{"formula": "Mg2AsN3", "sg": "#36", "xc": "r2SCAN", "remark": "signs depend on the cell's orientation", "ionic Pockels coefficient r33 [pm/V]": 1.82, "ionic Pockels coefficient r51 [pm/V]": -0.36, "ionic Pockels coefficient r42 [pm/V]": -0.23, "ionic Pockels coefficient r13 [pm/V]": -0.40, "ionic Pockels coefficient r23 [pm/V]": -0.38}
{"formula": "ordered Sc0.125Al0.875N", "sg": "#8", "xc": "r2SCAN", "remark": "signs depend on the cell's orientation", "ionic Pockels coefficient r11 [pm/V]": 1.28, "ionic Pockels coefficient r23 [pm/V]": -0.35, "ionic Pockels coefficient r42 [pm/V]": -0.35, "ionic Pockels coefficient r33 [pm/V]": 0.34, "ionic Pockels coefficient r21 [pm/V]": -0.50, "ionic Pockels coefficient r31 [pm/V]": -0.47}